DFT results

BaMgSbH (P3m1, No. 156) by LDA -> direction-averaged hole mass mh (harmonic mean) 0.488 m_e